Calculated properties

hexagonal BN, applied [1$\bar{1}$00]–[11$\bar{2}$0] shear of +5.4% / GFN1-xTB (tight binding) / calculated band gap: 3.4 eV; vs experiment: unstrained BN (hexagonal, P63/mmc): band gap = 6.4 eV (approximate)
Ga$_3$InN$_4$ (Pm, no. 6), +2% strain applied along the [010] axis / DFT-PBE / mean electron effective mass: 0.10 m_e